Formula & System & Theory & Remark & Result \\
\hline
hydroxylated monoclinic ZrO$_{2}$ ($\bar{1}$11) facet with 4.5 μ-OH groups per nm² & surface Zr atom (bonded to 6 O, and to N of the adsorbate; 1.5 Å below the adsorbate-free surface's top heavy atom) beside intact adsorbed pyridine, coverage 0.75 × 10¹⁴ cm⁻² & r²SCAN ΔSCF on r²SCAN+rVV10 geometries & its lab check passed, but had no case like this; its calibration, in a metal, may not carry over; less sure for a transition metal in a compound & Zr 3d5/2 BE (vs. E$_{vac}$ of the adsorbate-free surface, one-point calibration to experiment) 185.89 eV \\
surface fragment Al(Me-amd)Cl$_{2}$ on the Al/Ir-terminated (110) face of IrAl & Me-amd: N,N'-dimethylacetamidinate & optB88-vdW//rev-vdW-DF2 & the same calculation in rev-vdW-DF2 missed its lab check on binding energies & adsorption free energy in the harmonic approximation at 200 °C and 10 Pa -0.45 eV; adsorption free energy in the harmonic approximation at 300 °C and 10 Pa -0.11 eV; adsorption free energy in the harmonic approximation at 400 °C and 10 Pa 0.23 eV \\
splitting of adsorbed SiClI$_{2}$ into adsorbed SiClI and one iodine adatom on the silicon-terminated (210) face of TiSi (axis lengths b < c < a) & - & optB88-vdW//rev-vdW-DF2 & not checked against measurements & reaction energy at infinite separation of the adsorbed species -0.12 eV \\
gas-phase reaction MnCp(CO)3 → MnCp(CO)2 + CO & - & PBE0-D3(BJ) & - & r(Mn-C), leaving ligand, reactant geometry 1.777 angstrom; total Wiberg-Mayer bond index to the leaving ligand 1.00; compliance-based force constant of the bond that breaks 333 N/m; Σq_Bader over the atoms of the leaving ligand, reactant state -0.24 e; D$_{e}$ (frozen fragment geometries) 250 kJ/mol \\
otherwise H-passivated Si(001)-2×1 surface with non-rebonded SB steps & reaction Si2H5* + H* → SiH2* + SiH4(g) (elimination from an adsorbed fragment; the group's SiH3 leaves with the other site's H) at two neighbouring atoms of a step's edge (Si-Si2H5 and Si-H), slab model with a 4.73 nm² lateral cell & HSE06-D3(BJ)//r²SCAN+rVV10 with a CCSD(T) cluster correction & not checked against measurements; includes a rearrangement after desorption & desorption energy of the volatile product -1.29 eV \\
ZrO$_{2}$ with the monoclinic P21/c structure, Ca acceptors on 3.12% of the cation sublattice, O-site vacancies (1.56%) providing charge compensation & lattice-matched to the polar phase's (001) plane under -1% biaxial strain, own minimum-energy orientation, cation disorder from a single Zr$_{31}$CaO$_{63}$ SQS & r²SCAN & not checked against measurements & mean strain-clamped static permittivity, electronic plus ionic 19.4; out-of-plane static permittivity at fixed strain, long axis along the film normal and twofold axis in plane 16.5; average high-frequency dielectric constant ε$_{∞}$ 4.81; lowest principal static dielectric constant at constant strain 16.1; second-largest principal static permittivity at constant strain 20.8; largest principal static relative permittivity ε^S 21.2 \\
a Si dangling bond (backed by three C) near the interface of SiO2 on the polar faces of 4H-SiC & 0.8 Å into the 4H-SiC from interface 1, the Si face, (0001), of 4H-SiC against SiO2 & TASK & one site in one model; the same calculation in HSE06 failed its lab check & U_eff (q = 0) 1.49 eV \\
CH$_{3}$C(CH$_{2}$)CH$_{3}$/Rh(111) & - & detailed balance with unit sticking on r²SCAN+rVV10//rev-vdW-DF2 & the same calculation in rev-vdW-DF2 missed its lab check on binding energies; the slab's lower magnetic state isn't used & log10(k$_{des}$/s⁻¹) at 200 °C 0.0; log10(k$_{des}$/s⁻¹) at 300 °C 3.0; log10(k$_{des}$/s⁻¹) at 400 °C 5.1 \\
gas-phase reaction GaCl2(NEtMe) → GaHCl2 + MeN=CHMe & - & PBE0-D3(BJ) & - & absolute wavenumber of the transition state's imaginary normal mode 735 cm⁻¹; interatomic distance between carbon and hydrogen in the transition state, for the bond that breaks 1.647 angstrom; interatomic distance between gallium and nitrogen in the transition state, for the bond that breaks 1.970 angstrom; R$_{TS}$(Ga-H) for bond formation 1.700 angstrom \\
C_O close to the interface of the a-SiO$_{2}$/a-InGaZnO$_{4}$ heterostructure, model no. 2 & 6.6 Å deep in a-InGaZnO$_{4}$, measured from interface 1 & HISS & one site in one model; a metastable level in HSE06; the glass itself may hold the carrier; includes a wider rearrangement of the stack; the same calculation in HSE06 missed its lab check & Fermi level above the amorphous InGaZnO$_{4}$ VBM at which charge states +2 and +1 have equal formation energy 3.34 eV; Fermi level above the amorphous InGaZnO$_{4}$ VBM at which charge states +1 and 0 have equal formation energy 2.75 eV; Fermi level above the amorphous InGaZnO$_{4}$ VBM at which charge states 0 and -1 have equal formation energy 3.41 eV \\
bromine–antimony neutral-atom pair in isolation & putative electronic ground state & scalar-relativistic r²SCAN & - & highest occupied molecular orbital energy at a separation of 1.3 Å -3.76 eV; highest occupied molecular orbital energy at a separation of 1.4 Å -3.86 eV; highest occupied molecular orbital energy at a separation of 1.5 Å -3.97 eV; highest occupied molecular orbital energy at a separation of 1.6 Å -4.10 eV; highest occupied molecular orbital energy at a separation of 1.8 Å -4.42 eV; highest occupied molecular orbital energy at a separation of 2 Å -4.77 eV \\
amorphous In-Zn-O with In:Zn = 1:5 & O atom (bonded to 1 In and 3 Zn; 3.25 Å from the defect) at interstitial H (charge -1; as a hydroxyl; nearest metals In at 2.3 Å, Zn at 2.4 Å, Zn at 2.5 Å, Zn at 2.5 Å and Zn at 2.6 Å) & HSE06 on r²SCAN geometries & such values missed their lab check; a learned potential made the glass; metals trap two of the electrons, and in HSE06 such forms are almost never as stable as charge +1 & ¹⁷O quadrupolar coupling constant C_Q 2.42 MHz \\
N_O in amorphous Ga-Zn oxide (Ga:Zn = 1:2) & on a fourfold-coordinated O site with Zn neighbors at 1.95, 1.97, 2.00 and 2.02 Å in the defect-free host & HISS & a learned potential made the glass; not checked against measurements, and a related check on crystals missed; a single hole may be bound too weakly; one site in one model & correlation energy U including structural relaxation 0.84 eV \\
oxygen–neon neutral-atom pair in isolation & most stable electronic state found, E = 0 for the dissociated atoms & scalar-relativistic r²SCAN & not checked against measurements & potential energy of interaction with the atoms 0.07 Å apart 10407.7 eV; potential energy of interaction with the atoms 0.1 Å apart 6186.0 eV; potential energy of interaction with the atoms 0.125 Å apart 4335.8 eV; potential energy of interaction with the atoms 0.15 Å apart 3187.8 eV; potential energy of interaction with the atoms 0.2 Å apart 1920.3 eV; potential energy of interaction with the atoms 0.25 Å apart 1262.4 eV \\
SiH$_{4}$ on the unpassivated (111) face of bixbyite-phase Y$_{2}$O$_{3}$ & molecular adsorption, coverage 0.52 nm⁻² & r²SCAN+rVV10 & - & energy cost of deforming the surface to its adsorbed geometry 0.31 eV; adsorbate deformation energy 1.04 eV; E$_{int}$ between the deformed adsorbate and surface -2.17 eV; non-local van der Waals contribution to the adsorption energy -0.18 eV; ZPE change on adsorption 0.06 eV; maximum adsorbate vibrational wavenumber (harmonic approximation) 2158 cm⁻¹ \\
single antimony adatom on suspended monolayer HfS$_{2}$ (1T polytype) without defects & - & RPBE on r²SCAN+rVV10 geometries & the same calculation in r2SCAN+rVV10 missed its lab check; may not be converged & binding energy at the global-minimum site with respect to the free atom, positive if bound 0.07 eV; energy at the penetration transition state, referenced to the free atom 3.18 eV \\